Relaxed structures from a DFT study of N on O's site near the interface of SiO2 on the polar faces of GaN

They can include metastable forms and reference structures, such as a clean host or a free molecule. Learned potentials proposed many of the starting structures, and made any amorphous part.

A periodic cell (Ga79H6N76O72Si33, net moment 1 μB), relaxed in r2SCAN:
266
Lattice="11.4786 0 0 -0.4415 11.4701 0 0.483 -0.349 25.1699" pbc="T T T"
N 8.537 7.224 0.506
N 4.625 11.056 0.629
N 9.414 4.18 0.694
N 0.163 6.485 0.739
N 5.446 7.964 0.685
N 1.939 0.381 0.82
N 1.056 3.442 0.842
N 6.272 4.92 0.761
N 3.222 5.73 0.848
N 10.768 9.558 0.834
N 10.377 1.179 0.888
N 7.237 1.928 0.884
N 7.754 10.357 0.869
N 4.158 2.691 0.996
N 2.384 8.757 1.103
Ga 8.061 5.45 1.266
Ga 10.301 7.736 1.295
Ga 7.228 8.531 1.313
Ga 6.782 0.112 1.386
Ga 3.763 0.837 1.375
Ga 9.03 2.421 1.425
Ga 11.159 4.726 1.357
Ga 5.023 6.215 1.45
Ga 4.181 9.303 1.355
Ga 1.059 10.066 1.415
Ga 0.636 1.66 1.477
Ga 5.929 3.199 1.508
Ga 2.805 3.956 1.474
Ga 1.867 6.986 1.509
Ga 9.499 10.88 1.492
N 11.179 4.708 3.324
N 8.095 5.489 3.26
N 10.291 7.765 3.281
N 7.225 8.523 3.283
N 4.171 9.306 3.348
N 6.785 0.12 3.353
N 3.713 0.867 3.355
N 0.629 1.661 3.407
N 8.993 2.424 3.38
N 5.91 3.186 3.432
N 2.803 3.952 3.403
N 5.016 6.245 3.379
N 1.907 6.988 3.44
N 1.041 10.069 3.372
N 9.454 10.834 3.42
Ga 1.947 0.373 4.01
Ga 10.33 1.159 4.024
Ga 7.231 1.894 4.012
Ga 4.129 2.659 4.016
Ga 1.028 3.455 4.011
Ga 9.408 4.225 3.966
Ga 6.357 4.983 4.004
Ga 3.258 5.729 4.031
Ga 0.119 6.491 3.991
Ga 8.537 7.255 3.954
Ga 5.472 8.031 3.996
Ga 2.39 8.804 3.981
Ga 10.765 9.532 3.996
Ga 7.667 10.307 3.971
Ga 4.592 11.076 4.011
N 1.021 3.448 5.946
N 9.399 4.231 5.922
N 0.138 6.501 5.945
N 8.531 7.264 5.921
N 2.379 8.817 5.946
N 10.769 9.543 5.943
N 7.663 10.311 5.935
N 1.922 0.375 5.957
N 10.317 1.153 5.975
N 7.206 1.905 5.952
N 4.11 2.679 5.969
N 6.339 4.987 5.95
N 3.265 5.739 5.962
N 5.464 8.03 5.955
N 4.578 11.085 5.968
Ga 8.969 2.441 6.549
Ga 1.932 7.023 6.539
Ga 6.79 0.12 6.587
Ga 3.681 0.884 6.585
Ga 0.618 1.662 6.593
Ga 5.89 3.202 6.573
Ga 2.775 3.971 6.587
Ga 11.169 4.708 6.569
Ga 8.085 5.495 6.612
Ga 5.021 6.252 6.616
Ga 10.287 7.779 6.578
Ga 7.223 8.538 6.602
Ga 4.143 9.299 6.605
Ga 1.042 10.07 6.607
Ga 9.438 10.813 6.565
N 6.79 0.127 8.543
N 3.662 0.891 8.532
N 0.625 1.659 8.55
N 8.945 2.444 8.48
N 5.867 3.218 8.521
N 2.734 3.996 8.524
N 11.161 4.699 8.51
N 1.95 7.032 8.467
N 10.282 7.786 8.525
N 9.454 10.805 8.514
N 8.056 5.495 8.578
N 5.014 6.259 8.572
N 7.224 8.547 8.564
N 4.152 9.302 8.577
N 1.036 10.081 8.584
Ga 10.287 1.164 9.041
Ga 0.18 6.508 9.03
Ga 7.188 1.937 9.144
Ga 4.07 2.718 9.078
Ga 4.568 11.121 9.139
Ga 1.926 0.387 9.25
Ga 0.996 3.447 9.219
Ga 9.393 4.207 9.159
Ga 3.236 5.759 9.204
Ga 8.533 7.27 9.225
Ga 5.484 8.016 9.234
Ga 2.358 8.782 9.167
Ga 10.762 9.534 9.229
Ga 7.698 10.331 9.189
Ga 6.287 4.973 9.265
N 10.247 1.179 10.919
N 0.241 6.516 10.896
N 3.996 2.756 10.955
N 7.14 1.952 11.089
N 9.37 4.199 11.1
N 3.242 5.759 11.125
N 2.394 8.79 11.117
N 7.757 10.36 11.134
N 4.547 11.149 11.116
N 0.913 3.426 11.244
N 8.525 7.26 11.197
N 1.94 0.402 11.309
N 6.226 4.955 11.28
N 5.5 8.045 11.252
N 10.797 9.482 11.258
Ga 4.148 9.341 11.504
Ga 11.118 4.842 11.637
Ga 6.812 0.155 11.701
Ga 3.762 1.044 11.745
Ga 0.447 1.57 11.729
Ga 8.932 2.409 11.689
Ga 5.733 3.117 11.725
Ga 10.363 7.593 11.695
Ga 9.549 10.901 11.706
Ga 2.736 3.994 11.812
Ga 8.028 5.445 11.792
Ga 1.911 6.992 11.814
Ga 7.287 8.607 11.896
Ga 1.101 10.024 11.913
Ga 4.92 6.269 11.992
O 10.628 6.061 13.081
O 10.943 0.314 13.221
O 4.899 2.054 13.191
H 2.761 3.939 13.336
H 1.702 6.907 13.321
O 8.912 1.974 13.449
O 6.184 11.263 13.43
O 8.174 5.318 13.585
O 7.427 8.912 13.691
O 1.393 9.708 13.658
O 4.757 6.43 13.815
Si 9.798 0.915 14.278
Si 9.598 5.591 14.263
Si 7.059 10.326 14.398
Si 4.961 2.446 14.785
O 3.519 10.645 14.84
O 8.461 11.114 14.767
O 6.029 3.682 14.863
O 10.143 4.246 14.947
Si 2.335 9.511 14.93
O 3.087 8.081 15.002
Si 3.887 6.683 15.155
O 3.502 2.887 15.32
O 2.801 5.466 15.341
O 9.605 6.825 15.31
O 10.544 1.675 15.495
O 5.471 1.202 15.66
O 0.971 3.474 15.671
O 6.047 10.197 15.675
Si 10.879 3.204 15.933
Si 2.482 3.991 15.925
Si 4.708 11.094 15.863
O 7.312 5.88 16.034
Si 6.743 4.347 16.162
O 1.474 9.704 16.272
Si 8.468 6.972 16.439
O 4.735 6.784 16.576
O 8.115 8.547 16.619
O 7.888 3.337 16.684
O 10.372 9.984 16.718
O 5.591 4.441 17.307
Si 0.337 9.618 17.387
Si 8.924 9.722 17.408
O 4.137 10.907 17.356
O 10.337 3.391 17.466
O 2.622 4.042 17.514
O 7.974 11.015 17.609
Si 5.207 5.918 17.885
O 9.037 6.514 17.882
Si 8.802 3.235 18.029
O 0.244 8.099 17.991
O 0.721 10.726 18.522
O 6.529 6.415 18.733
O 8.573 1.841 18.791
Si 4.778 0.003 18.851
Si 7.912 0.375 18.921
Si 2.642 4.863 18.887
O 3.983 5.782 18.933
O 9.328 9.29 18.926
O 6.318 0.449 19.024
O 1.336 5.816 19.028
O 3.879 1.331 19.106
O 8.323 4.376 19.084
Si 8.078 5.981 19.075
Si 0.829 7.332 19.298
O 2.144 8.202 19.651
O 3.919 10.239 19.821
Si 1.052 -0.163 20.038
O 2.699 3.699 19.995
O 1.549 1.365 20.212
Si 2.992 2.126 20.218
Si 9.31 10.15 20.307
O 7.996 11.088 20.264
O 8.57 6.614 20.47
O 11.185 7.252 20.492
Si 2.759 9.388 20.548
O 10.555 11.162 20.499
O 1.561 10.394 20.982
Si 9.752 7.413 21.242
O 9.368 8.979 21.404
O 3.829 2.115 21.593
O 3.28 8.652 21.873
O 5.48 0.232 22.445
Si 4.764 1.618 22.802
O 9.743 6.831 22.787
Si 2.604 8.435 23.324
O 5.745 8.837 23.324
O 1.171 7.681 23.368
O 5.681 2.794 23.462
O 1.212 0.686 23.564
O 9.982 2.235 23.587
O 8.403 4.338 23.602
O 11.085 4.654 23.553
O 2.357 5.019 23.639
O 5.116 5.556 23.691
O 7.109 6.595 23.666
O 8.353 8.681 23.83
Ga 5.577 10.587 23.758
O 9.9 10.654 23.82
O 7.744 -0.263 23.853
Ga 0.776 5.968 23.922
Si 8.623 7.123 23.932
O 2.447 9.98 23.891
O 3.707 1.12 23.98
Si 9.848 3.764 24.035
Ga 6.607 4.358 23.958
Ga 10.975 0.841 24.084
Si 5.622 7.419 24.059
Si 2.509 0.06 24.222
N 3.747 7.443 24.163
Si 3.605 5.728 24.294
Si 8.448 10.196 24.271
H 7.711 1.543 25.029
H 1.592 3.098 24.989
H 11.216 9.301 24.983
H 4.696 2.389 25.149

A periodic cell (Ga79H6N76O72Si33, charge -1), relaxed in r2SCAN:
266
Lattice="11.4786 0 0 -0.4415 11.4701 0 0.483 -0.349 25.1699" pbc="T T T"
N 8.48 7.209 0.498
N 9.426 4.174 0.696
N 5.438 8.024 0.724
N 4.625 11.095 0.679
N 1.947 0.339 0.813
N 1.062 3.428 0.846
N 6.277 4.887 0.773
N 3.25 5.718 0.796
N 0.164 6.476 0.758
N 10.757 9.545 0.841
N 10.383 1.165 0.879
N 7.243 1.926 0.916
N 7.743 10.36 0.881
N 4.149 2.68 1.005
N 2.368 8.768 1.016
Ga 8.053 5.43 1.259
Ga 10.288 7.721 1.271
Ga 7.216 8.544 1.342
Ga 6.781 0.116 1.423
Ga 3.742 0.837 1.403
Ga 9.041 2.414 1.417
Ga 11.173 4.721 1.362
Ga 5.022 6.217 1.402
Ga 1.917 7.028 1.431
Ga 4.098 9.323 1.368
Ga 1.081 10.006 1.431
Ga 0.654 1.633 1.454
Ga 5.917 3.183 1.536
Ga 2.814 3.974 1.46
Ga 9.499 10.868 1.487
N 11.175 4.701 3.33
N 8.093 5.484 3.265
N 10.28 7.761 3.275
N 7.225 8.524 3.307
N 6.782 0.121 3.386
N 3.7 0.868 3.382
N 0.626 1.659 3.397
N 8.993 2.421 3.382
N 2.803 3.95 3.401
N 5.017 6.248 3.357
N 1.91 6.975 3.413
N 4.17 9.317 3.372
N 1.015 10.078 3.403
N 9.443 10.834 3.423
N 5.901 3.18 3.458
Ga 2.376 8.796 3.931
Ga 1.93 0.366 4.016
Ga 10.331 1.156 4.015
Ga 7.232 1.896 4.019
Ga 4.116 2.659 4.022
Ga 1.029 3.451 3.997
Ga 9.406 4.223 3.961
Ga 6.348 4.988 3.991
Ga 3.254 5.736 4.007
Ga 0.131 6.493 3.96
Ga 8.537 7.248 3.951
Ga 5.46 8.033 3.985
Ga 10.753 9.528 3.993
Ga 7.664 10.307 3.983
Ga 4.582 11.076 4.024
N 1.015 3.447 5.942
N 9.393 4.23 5.925
N 6.331 4.988 5.949
N 0.132 6.503 5.934
N 8.524 7.262 5.926
N 2.37 8.816 5.934
N 10.754 9.541 5.949
N 7.657 10.312 5.95
N 1.913 0.379 5.971
N 10.312 1.153 5.976
N 7.203 1.907 5.964
N 4.102 2.681 5.981
N 3.261 5.74 5.954
N 5.457 8.029 5.957
N 4.571 11.089 5.987
Ga 8.966 2.441 6.547
Ga 1.927 7.026 6.519
Ga 6.784 0.121 6.59
Ga 3.671 0.886 6.586
Ga 0.611 1.665 6.59
Ga 5.883 3.205 6.567
Ga 2.768 3.977 6.576
Ga 11.165 4.712 6.553
Ga 8.077 5.494 6.605
Ga 5.013 6.253 6.606
Ga 10.282 7.775 6.569
Ga 7.215 8.536 6.597
Ga 4.129 9.295 6.592
Ga 1.035 10.064 6.59
Ga 9.432 10.814 6.565
N 3.653 0.893 8.538
N 8.938 2.445 8.482
N 5.859 3.22 8.522
N 2.725 4 8.52
N 11.152 4.701 8.503
N 1.942 7.034 8.459
N 10.272 7.786 8.525
N 9.446 10.808 8.52
N 6.783 0.129 8.551
N 0.615 1.662 8.553
N 8.047 5.496 8.579
N 5.005 6.26 8.571
N 7.215 8.548 8.567
N 4.142 9.303 8.578
N 1.027 10.081 8.581
Ga 10.279 1.166 9.04
Ga 0.173 6.51 9.018
Ga 7.179 1.94 9.14
Ga 4.061 2.721 9.07
Ga 4.559 11.121 9.133
Ga 1.916 0.386 9.241
Ga 0.988 3.452 9.209
Ga 9.385 4.21 9.151
Ga 3.225 5.763 9.194
Ga 8.524 7.271 9.219
Ga 5.474 8.018 9.226
Ga 2.347 8.784 9.159
Ga 10.755 9.536 9.22
Ga 7.689 10.332 9.187
Ga 6.278 4.976 9.258
N 10.237 1.183 10.921
N 0.23 6.519 10.888
N 3.985 2.761 10.951
N 7.13 1.955 11.09
N 9.36 4.202 11.096
N 3.231 5.763 11.12
N 2.381 8.795 11.117
N 7.747 10.363 11.137
N 4.537 11.151 11.116
N 0.904 3.431 11.239
N 8.514 7.263 11.197
N 1.929 0.404 11.309
N 6.215 4.958 11.278
N 5.49 8.047 11.251
N 10.788 9.485 11.258
Ga 4.137 9.342 11.494
Ga 11.108 4.846 11.627
Ga 6.801 0.158 11.697
Ga 3.749 1.046 11.735
Ga 0.439 1.577 11.718
Ga 8.921 2.412 11.686
Ga 5.721 3.121 11.719
Ga 10.354 7.598 11.684
Ga 9.54 10.903 11.704
Ga 2.726 3.999 11.806
Ga 8.017 5.447 11.784
Ga 1.899 6.995 11.805
Ga 7.275 8.611 11.896
Ga 1.089 10.027 11.916
Ga 4.908 6.272 11.984
O 10.62 6.062 13.075
O 10.928 0.314 13.224
O 4.88 2.064 13.189
H 2.75 3.944 13.331
H 1.685 6.913 13.313
O 8.901 1.98 13.449
O 6.177 11.275 13.43
O 8.164 5.318 13.579
O 7.405 8.916 13.694
O 1.366 9.728 13.67
O 4.733 6.425 13.81
Si 9.785 0.918 14.276
Si 9.588 5.596 14.254
Si 7.045 10.333 14.399
Si 4.945 2.463 14.779
O 6.011 3.702 14.845
O 3.503 10.659 14.838
O 8.45 11.117 14.769
O 10.133 4.255 14.944
Si 2.319 9.524 14.935
O 3.069 8.093 14.978
Si 3.859 6.692 15.145
O 3.491 2.904 15.329
O 2.772 5.476 15.344
O 9.589 6.834 15.297
O 10.525 1.681 15.497
O 5.463 1.219 15.65
O 0.955 3.472 15.668
O 6.032 10.212 15.676
Si 10.861 3.21 15.931
Si 2.461 4.001 15.932
Si 4.694 11.112 15.858
O 7.282 5.915 16.01
Si 6.72 4.38 16.141
O 1.479 9.698 16.294
Si 8.452 6.992 16.422
O 4.701 6.805 16.565
O 8.126 8.573 16.613
O 7.871 3.377 16.665
O 10.392 10 16.741
O 5.562 4.462 17.281
O 4.117 10.937 17.346
Si 0.351 9.623 17.423
Si 8.938 9.738 17.418
O 10.314 3.404 17.462
O 2.581 4.053 17.522
O 7.988 11.032 17.607
Si 5.17 5.933 17.871
O 9.009 6.518 17.862
Si 8.774 3.26 18.017
O 0.234 8.103 18.023
O 0.745 10.73 18.556
O 6.494 6.435 18.704
O 8.535 1.865 18.771
Si 4.771 -0.009 18.856
Si 7.912 0.385 18.919
Si 2.615 4.862 18.905
O 3.951 5.791 18.919
O 9.329 9.308 18.938
O 6.319 0.415 19.02
O 3.898 1.331 19.136
O 8.291 4.396 19.074
O 1.303 5.806 19.065
Si 8.039 6.001 19.055
Si 0.798 7.326 19.341
O 2.114 8.184 19.693
O 3.898 10.206 19.779
O 2.704 3.692 20.003
Si 1.09 -0.173 20.087
O 1.601 1.35 20.285
Si 3.037 2.132 20.266
Si 9.32 10.169 20.323
O 8.023 11.128 20.264
O 8.51 6.653 20.439
O 11.13 7.244 20.514
O 10.583 11.158 20.524
Si 2.778 9.359 20.578
O 1.585 10.369 21.019
Si 9.686 7.419 21.251
O 9.337 8.994 21.415
O 3.93 2.177 21.608
O 3.364 8.617 21.852
O 5.365 0.077 22.36
Si 4.806 1.513 22.791
O 9.595 6.814 22.771
O 1.343 7.628 23.41
Si 2.807 8.328 23.351
O 5.73 9.009 23.407
O 5.976 2.361 23.529
O 4.982 4.737 23.547
O 11.04 4.743 23.547
O 1.22 0.495 23.551
O 10.085 2.257 23.575
O 8.392 4.322 23.629
O 2.329 4.92 23.678
O 6.931 6.595 23.681
O 8.268 8.665 23.85
O 9.859 10.629 23.811
Ga 5.547 10.726 23.844
O 7.746 -0.206 23.879
Si 8.493 7.088 23.935
N 4.015 7.16 23.878
O 2.642 9.921 23.869
O 3.696 1.096 23.956
Si 9.868 3.777 24.036
Ga 6.602 4.08 23.982
Ga 0.843 5.946 23.963
Ga 10.996 0.797 24.075
Si 5.656 7.609 24.111
Si 2.561 -0.043 24.21
Si 3.735 5.493 24.162
Si 8.405 10.192 24.277
H 1.611 3.115 24.993
H 11.224 9.296 24.991
H 7.679 1.523 25.062
H 4.692 2.338 25.157

A periodic cell (Ga79H6N76O72Si33, net moment 1 μB), relaxed in r2SCAN:
266
Lattice="11.4786 0 0 -0.4415 11.4701 0 0.483 -0.349 25.1699" pbc="T T T"
N 8.482 7.211 0.492
N 9.423 4.175 0.684
N 0.163 6.476 0.737
N 5.446 8.028 0.734
N 4.634 11.099 0.67
N 1.95 0.342 0.818
N 1.065 3.429 0.836
N 6.273 4.892 0.763
N 3.253 5.709 0.801
N 10.762 9.541 0.825
N 10.386 1.166 0.868
N 7.246 1.933 0.906
N 7.749 10.362 0.877
N 4.155 2.678 0.992
N 2.397 8.756 1.107
Ga 8.052 5.429 1.256
Ga 10.282 7.717 1.268
Ga 7.238 8.545 1.346
Ga 6.796 0.127 1.421
Ga 3.751 0.844 1.402
Ga 9.044 2.417 1.414
Ga 11.166 4.714 1.353
Ga 5.031 6.212 1.414
Ga 1.898 6.95 1.445
Ga 4.185 9.353 1.398
Ga 1.045 10.046 1.433
Ga 0.648 1.642 1.454
Ga 5.922 3.187 1.532
Ga 2.817 3.955 1.462
Ga 9.499 10.875 1.484
N 11.181 4.703 3.318
N 8.094 5.484 3.257
N 10.283 7.76 3.264
N 7.227 8.526 3.304
N 6.786 0.12 3.378
N 3.705 0.869 3.374
N 0.63 1.655 3.391
N 8.997 2.42 3.374
N 2.804 3.952 3.396
N 5.019 6.25 3.357
N 1.915 6.99 3.397
N 4.16 9.316 3.366
N 1.034 10.061 3.381
N 9.453 10.833 3.416
N 5.904 3.181 3.451
Ga 1.938 0.369 4.016
Ga 10.333 1.157 4.019
Ga 7.236 1.898 4.021
Ga 4.122 2.662 4.027
Ga 1.03 3.45 4
Ga 9.408 4.223 3.961
Ga 6.353 4.986 3.997
Ga 3.261 5.733 4.013
Ga 0.125 6.492 3.965
Ga 8.537 7.246 3.955
Ga 5.469 8.029 3.995
Ga 2.381 8.795 3.99
Ga 10.754 9.523 3.993
Ga 7.671 10.309 3.987
Ga 4.588 11.087 4.031
N 1.018 3.446 5.937
N 9.396 4.231 5.918
N 6.333 4.99 5.946
N 3.261 5.743 5.948
N 0.138 6.503 5.926
N 8.528 7.262 5.921
N 2.374 8.816 5.948
N 10.763 9.541 5.94
N 7.662 10.312 5.946
N 1.916 0.373 5.961
N 10.315 1.152 5.972
N 7.205 1.907 5.959
N 4.104 2.68 5.977
N 5.458 8.032 5.953
N 4.573 11.087 5.981
Ga 8.969 2.442 6.55
Ga 1.928 7.021 6.537
Ga 6.788 0.122 6.595
Ga 3.673 0.886 6.591
Ga 0.613 1.664 6.594
Ga 5.886 3.206 6.573
Ga 2.769 3.975 6.581
Ga 11.167 4.71 6.558
Ga 8.081 5.493 6.609
Ga 5.015 6.253 6.612
Ga 10.286 7.776 6.573
Ga 7.219 8.537 6.602
Ga 4.138 9.298 6.61
Ga 1.035 10.068 6.609
Ga 9.436 10.814 6.569
N 6.784 0.129 8.549
N 3.655 0.892 8.535
N 0.619 1.661 8.55
N 8.941 2.446 8.48
N 5.861 3.22 8.52
N 2.726 4 8.518
N 11.155 4.702 8.501
N 1.943 7.034 8.465
N 10.276 7.787 8.521
N 9.45 10.807 8.517
N 8.05 5.496 8.576
N 5.006 6.262 8.569
N 7.216 8.548 8.564
N 4.144 9.304 8.58
N 1.03 10.082 8.586
Ga 10.282 1.166 9.043
Ga 0.174 6.509 9.027
Ga 7.182 1.941 9.144
Ga 4.062 2.721 9.074
Ga 4.561 11.123 9.143
Ga 0.989 3.451 9.216
Ga 9.387 4.21 9.155
Ga 3.228 5.762 9.202
Ga 8.527 7.272 9.222
Ga 5.477 8.018 9.235
Ga 2.351 8.784 9.172
Ga 10.756 9.535 9.231
Ga 7.692 10.332 9.191
Ga 1.918 0.388 9.253
Ga 6.28 4.976 9.262
N 10.238 1.183 10.92
N 0.232 6.519 10.892
N 3.986 2.761 10.95
N 7.131 1.956 11.089
N 9.362 4.203 11.097
N 3.232 5.764 11.122
N 2.385 8.796 11.124
N 7.749 10.363 11.137
N 4.538 11.152 11.117
N 0.904 3.43 11.241
N 8.517 7.263 11.193
N 1.931 0.405 11.311
N 6.217 4.958 11.275
N 5.491 8.048 11.252
N 10.789 9.485 11.26
Ga 4.14 9.345 11.508
Ga 11.109 4.846 11.635
Ga 6.804 0.159 11.702
Ga 3.753 1.049 11.745
Ga 0.437 1.574 11.731
Ga 8.923 2.413 11.688
Ga 5.722 3.122 11.722
Ga 10.355 7.595 11.694
Ga 9.541 10.905 11.707
Ga 2.727 3.998 11.81
Ga 8.018 5.448 11.786
Ga 1.901 6.994 11.813
Ga 7.278 8.61 11.898
Ga 1.09 10.028 11.922
Ga 4.91 6.271 11.989
O 10.615 6.069 13.075
O 10.936 0.323 13.221
O 4.88 2.061 13.185
H 2.753 3.946 13.333
H 1.683 6.907 13.319
O 8.897 1.973 13.447
O 6.175 11.263 13.43
O 8.161 5.323 13.579
O 7.41 8.909 13.694
O 1.36 9.726 13.674
O 4.736 6.425 13.811
Si 9.787 0.918 14.277
Si 9.586 5.596 14.256
Si 7.049 10.326 14.4
Si 4.945 2.462 14.777
O 6.009 3.702 14.84
O 3.507 10.653 14.83
O 8.456 11.11 14.761
O 10.134 4.247 14.929
Si 2.32 9.522 14.934
O 3.067 8.089 14.972
Si 3.859 6.69 15.144
O 3.49 2.898 15.326
O 2.775 5.472 15.343
O 9.593 6.827 15.306
O 10.523 1.679 15.499
O 5.469 1.217 15.643
O 0.954 3.47 15.66
O 6.035 10.209 15.677
Si 4.697 11.111 15.85
Si 10.861 3.21 15.926
Si 2.46 3.996 15.928
O 7.28 5.914 16.013
Si 6.716 4.378 16.138
O 1.486 9.697 16.297
Si 8.45 6.99 16.426
O 4.699 6.807 16.565
O 8.127 8.572 16.611
O 7.866 3.375 16.662
O 10.394 9.999 16.738
O 5.556 4.46 17.277
O 4.113 10.945 17.337
Si 0.351 9.618 17.418
Si 8.94 9.736 17.413
O 10.312 3.412 17.454
O 2.575 4.044 17.519
O 7.992 11.031 17.603
Si 5.164 5.93 17.868
O 9.003 6.523 17.87
Si 8.774 3.26 18.01
O 0.233 8.097 18.017
O 0.745 10.716 18.563
O 6.485 6.429 18.709
Si 4.776 -0.007 18.845
O 8.541 1.865 18.767
Si 7.915 0.387 18.912
Si 2.608 4.858 18.897
O 3.942 5.79 18.916
O 9.332 9.306 18.936
O 6.321 0.418 19.016
O 3.897 1.324 19.149
O 8.286 4.392 19.071
O 1.294 5.8 19.065
Si 8.029 5.995 19.054
Si 0.787 7.318 19.333
O 2.102 8.175 19.703
O 3.909 10.196 19.762
O 2.698 3.692 20.001
Si 1.086 -0.177 20.086
O 1.583 1.35 20.277
Si 3.019 2.131 20.259
Si 9.315 10.164 20.319
O 8.025 11.131 20.26
O 8.497 6.641 20.446
O 11.121 7.242 20.512
Si 2.779 9.365 20.55
O 10.587 11.139 20.543
O 1.604 10.381 21.022
Si 9.675 7.416 21.241
O 9.317 8.989 21.414
O 3.886 2.172 21.623
O 3.373 8.632 21.84
O 5.385 0.096 22.343
Si 4.791 1.517 22.779
O 9.593 6.817 22.773
Si 2.771 8.329 23.299
O 1.319 7.622 23.383
O 5.704 9.01 23.4
O 5.923 2.404 23.53
O 11.035 4.722 23.528
O 4.99 4.837 23.529
O 1.221 0.485 23.552
O 10.062 2.246 23.573
O 8.381 4.328 23.624
O 2.328 4.936 23.672
O 6.917 6.608 23.691
O 8.246 8.668 23.849
O 9.872 10.616 23.814
Ga 5.566 10.737 23.818
O 7.758 -0.201 23.875
Ga 0.818 5.937 23.931
Si 8.487 7.093 23.927
O 3.711 1.048 23.959
Si 9.854 3.77 24.023
Ga 6.588 4.108 23.968
N 3.956 7.221 23.981
O 2.6 9.864 23.951
Ga 10.992 0.796 24.06
Si 5.652 7.626 24.132
Si 2.553 -0.057 24.217
Si 3.718 5.512 24.178
Si 8.412 10.192 24.273
H 1.611 3.11 24.983
H 11.216 9.3 24.976
H 7.688 1.533 25.052
H 4.709 2.34 25.144
